DFT results

beta-silicon nitride, Rh(Si), charge -2, spin 3/2, about Cs symmetry, nucleus: Si with 4 N at 1.64 to 1.76 Å, 3.08 Å from the atom with the most spin, mean of 2 alike by PBEsol on HSE06 geometries → Voronoi atomic spin population ρ 0.018 electrons
c-silicon, S(Si)–N(Si), charge 0, spin 1/2, about C3v symmetry, nucleus: Si with 1 S at 2.31 Å and 3 Si at 2.33 to 2.35 Å, with the most spin, mean of 3 alike by r2SCAN on HSE06 geometries (remark: the cell is far too small for this state; sensitive to the k-mesh) → Voronoi atomic spin population ρ 0.063 electrons
cubic gallium phosphide, Hᵢ–Si(Ga), charge +1, spin 1/2, about C3v symmetry, nucleus: Ga with 4 P at 2.34 to 2.37 Å, 6.49 Å from the atom with the most spin, mean of 3 alike by r2SCAN on HSE06 geometries (remark: this charge is never the stable one) → Voronoi atomic spin population ρ 0.013 electrons
zinc-blende SiGe in F-43m, interstitial Cr, an ordered alloy, charge +1, spin 5/2, about Td symmetry, nucleus: Si with 4 Ge at 2.40 Å, 6.07 Å from the atom with the most spin, mean of 12 alike by r2SCAN on HSE06 geometries → Voronoi atomic spin population ρ 0.006 electrons
HfZrO₄ (HZO) in Pc, Y(Zr)–W(Hf), polar orthorhombic phase, Hf and Zr in alternate (001) planes, charge -1, spin 1, about C1 symmetry, nucleus: W with 7 O at 1.96 to 2.28 Å, part of the defect and with the most spin by r2SCAN on HSE06 geometries → Voronoi atomic spin population ρ 1.464 electrons
4H-SiC in P63mc, interstitial Pt, 4H polytype, charge +1, spin 1/2, about C1 symmetry, nucleus: Si with 3 C at 1.79 to 2.03 Å and 1 Pt at 2.14 Å, 2.95 Å from the atom with the most spin by PBEsol on HSE06 geometries → Voronoi atomic spin population ρ 0.016 electrons
germanium-I, S(Ge)–Bi(Ge), at the measured lattice, charge 0, spin 1/2, about Cs symmetry, nucleus: Ge with 3 Ge at 2.44 to 2.47 Å and 1 S at 2.67 Å, with the most spin by DD-PBE0 on HSE06 geometries (remark: this charge is never the stable one; sensitive to the k-mesh) → Voronoi atomic spin population ρ 0.310 electrons
monoclinic gallium oxide, Si(Ga)–Mg(Ga), charge +1, spin 1/2, on the Ga site with 4 O at a mean 1.84 Å and the Ga site with 6 O at a mean 2.00 Å, about C1 symmetry, nucleus: Ga with 4 O at 1.83 to 1.87 Å, 4.36 Å from the atom with the most spin by HSE06 hybrid DFT → Voronoi atomic spin population ρ 0.001 electrons, p-orbital spin population in the atom's PAW sphere 0.001 electrons, integrated d spin density inside the atomic PAW sphere 0.001 electrons
HfSiO4 in I41/amd, Co on Hf's site, charge -3, spin 1, about C2v symmetry, nucleus: Co with 6 O at 2.15 to 2.28 Å, part of the defect and with the most spin by DD-PBE0 on HSE06 geometries → Voronoi atomic spin population ρ 1.954 electrons
monoclinic hafnium oxide, W(Hf)–Al(Hf), charge -1, spin 1, about C1 symmetry, nucleus: Hf with 7 O at 2.03 to 2.26 Å, 3.57 Å from the atom with the most spin by PBEsol on HSE06 geometries → Voronoi atomic spin population ρ 0.006 electrons
rutile SnO2 in P42/mnm, Mn on Sn's site, charge -1, spin 2, about C2h symmetry, nucleus: Sn with 6 O at 2.06 to 2.10 Å, 3.66 Å from the atom with the most spin, mean of 2 alike by DD-PBE0 on HSE06 geometries → Voronoi atomic spin population ρ 0.002 electrons
wurtzite zinc oxide in P6₃mc, S(O)–Cu(Zn), charge +1, spin 1, about Cs symmetry, nucleus: Cu with 3 O at 1.88 to 1.90 Å and 1 S at 2.24 Å, part of the defect and with the most spin by DD-PBE0 on HSE06 geometries → Voronoi atomic spin population ρ 0.884 electrons
zinc blende gallium arsenide in F-43m, v(Ga)–S(As), charge 0, spin 1, about Cs symmetry, nucleus: Ga with 4 As at 2.44 to 2.47 Å, 2.44 Å from the atom with the most spin, mean of 2 alike by HSE06 hybrid DFT (remark: the ground state is unsure) → Voronoi atomic spin population ρ 0.012 electrons, s-orbital spin population in the atom's PAW sphere -0.003 electrons, p-orbital spin population in the atom's PAW sphere 0.003 electrons, integrated d spin density inside the atomic PAW sphere 0.007 electrons
tetragonal SrTiO3 in I4/mcm, Tc on Ti's site, charge -1, spin 1, about C2h symmetry, nucleus: Ti with 6 O at 1.87 to 2.00 Å, 3.88 Å from the atom with the most spin, mean of 2 alike by PBEsol on HSE06 geometries (remark: some of the distortion may be the host's own) → Voronoi atomic spin population ρ -0.002 electrons
alpha-alumina, Ga(Al)–C(Al), charge 0, spin 1/2, about C1 symmetry, nucleus: Al with 6 O at 1.75 to 2.17 Å, 3.15 Å from the atom with the most spin, mean of 2 alike by DD-PBE0 on HSE06 geometries (remark: this charge is never the stable one) → Voronoi atomic spin population ρ 0.007 electrons
anatase titanium dioxide, Y(Ti)–Y(Ti), charge -1, spin 1/2, about C1 symmetry, nucleus: Y with 6 O at 2.10 to 2.28 Å, part of the defect, 4.64 Å from the atom with the most spin by PBEsol on HSE06 geometries → Voronoi atomic spin population ρ 0.000 electrons
α-quartz silica, Sn(Si)–As(Si), charge 0, spin 1/2, about C1 symmetry, nucleus: Si with 4 O at 1.60 to 1.63 Å, 3.18 Å from the atom with the most spin by DD-PBE0 on HSE06 geometries (remark: this charge is never the stable one) → Voronoi atomic spin population ρ 0.007 electrons
wurtzite aluminum nitride, Zr(Al)–Ti(Al), charge -1, spin 1/2, about Cs symmetry, nucleus: Zr with 5 N at 2.09 to 2.59 Å, part of the defect and with the most spin by PBEsol on HSE06 geometries (remark: the ground state is unsure) → Voronoi atomic spin population ρ 0.285 electrons
baddeleyite (zirconia), Mg(Zr)–C(O), charge 0, spin 1, on the O site with 3 Zr at a mean 2.09 Å, about C1 symmetry, nucleus: Zr with 6 O at 2.04 to 2.32 Å and 1 C at 2.52 Å, 2.52 Å from the atom with the most spin by DD-PBE0 on HSE06 geometries → Voronoi atomic spin population ρ 0.096 electrons
hexagonal La2O3 in P-3m1, F on O's site next to Ge on La's site, charge +1, spin 1/2, on the O site with 6 La at a mean 2.73 Å, about Cs symmetry, nucleus: F with 5 La at 2.54 to 2.91 Å, part of the defect, 3.3 Å from the atom with the most spin by r2SCAN on HSE06 geometries (remark: this charge is never the stable one) → Voronoi atomic spin population ρ 0.015 electrons
BN in F-43m, Mn on B's site, charge -1, spin 5/2, about Td symmetry, nucleus: Mn with 4 N at 1.86 Å, part of the defect and with the most spin by PBEsol on HSE06 geometries → Voronoi atomic spin population ρ 3.881 electrons
cubic yttrium oxide, Fe(Y), charge 0, spin 5/2, on the Y site with 6 O at a mean 2.28 Å, about S6 symmetry, nucleus: Y with 6 O at 2.25 to 2.32 Å, 3.44 Å from the atom with the most spin, mean of 6 alike by HSE06 hybrid DFT → Voronoi atomic spin population ρ 0.001 electrons, p-orbital spin population in the atom's PAW sphere 0.002 electrons, integrated d spin density inside the atomic PAW sphere -0.001 electrons